First-principles data

Ruddlesden-Popper Sr2SnO4 (space group I4/mmm), +0.75% biaxial strain in the (001) plane / rigid-ion Morse (force field) / strain energy per atom 1.176 meV/atom / mean in-plane stress (negative in compression) 1.642 GPa